{"formula": "La8Fe4Ti4GeAsP2N12", "sg": "Pmm2", "case": "(111) surface", "xc": "r2SCAN meta-GGA", "surface energy per unit area [J/m2]": 1.3}
{"formula": "barium calcium nickel germanide (BaCaNi3Ge2)", "sg": "Pmma", "case": "(101) surface plane, no spin", "xc": "r2SCAN meta-GGA", "surface energy per unit area [J/m2]": 1.0}
{"formula": "TlPbOI", "sg": "C2/m", "xc": "r2SCAN+rVV10", "volume per atom [A^3/atom]": 29}
{"formula": "CrAuAl2", "sg": "Fm-3m", "xc": "r2SCAN meta-GGA", "largest atomic magnetic moment [Bohr magnetons]": 3.57, "μ0M [T]": 0.75, "magnitude of the spin polarization at the Fermi level [%]": 29, "energy of the lowest non-ferromagnetic order relative to the ferromagnetic state [meV per magnetic atom]": 216}
{"formula": "molybdenum ruthenium boride (Mo4RuB4)", "sg": "C2/m", "xc": "r2SCAN meta-GGA", "net spin moment [Bohr magnetons per atom]": 0.0}
{"formula": "CaLaThB3N6", "sg": "P-1", "xc": "r2SCAN+rVV10", "net spin moment [Bohr magnetons per atom]": 0.0}
{"formula": "KCaGd2Y3O5Br2Cl4", "sg": "Cm", "xc": "HSE06 hybrid DFT", "calculated bandgap energy [eV]": 0.9}
{"formula": "niobium nickel silicide (NbNiSi)", "sg": "P-62m", "case": "(21-31) surface plane, no spin", "xc": "r2SCAN meta-GGA", "surface energy per unit area [J/m2]": 2.4}
{"formula": "PtAu2MoO6", "sg": "P21/m", "xc": "r2SCAN meta-GGA", "volume per atom [A^3/atom]": 16}
{"formula": "ScTi3N5", "sg": "Cmcm", "xc": "r2SCAN meta-GGA", "heat of formation [eV atom⁻¹]": -1.8}
{"formula": "zinc iron fluoride (ZnFe2F8)", "sg": "P-4", "xc": "r2SCAN+U", "ρ [g/cm3]": 3.82, "energy relative to competing phases [meV per atom]": 55}
{"formula": "CuIn2GeO6", "sg": "Ibca", "xc": "r2SCAN meta-GGA", "net spin moment [Bohr magnetons per atom]": 0.0}
{"formula": "Mg3FeInN4", "sg": "Cc", "xc": "r2SCAN meta-GGA", "volume per atom [A^3/atom]": 13}
{"formula": "Ag3AlGe2", "sg": "P63/mmc", "xc": "r2SCAN meta-GGA", "heat of formation [eV atom⁻¹]": 0.2}
{"formula": "intermetallic Y4V5Ni3", "sg": "R-3m", "xc": "r2SCAN meta-GGA", "net spin moment [Bohr magnetons per atom]": 0.1}
{"formula": "gallium molybdenum nitride (GaMo3N5)", "sg": "Cmcm", "xc": "r2SCAN meta-GGA", "ρ [g/cm3]": 7.56, "energy relative to competing phases [meV per atom]": 130, "atomization energy per atom [eV atom⁻¹]": 5.30, "N(EF) [per eV per atom]": 0.05}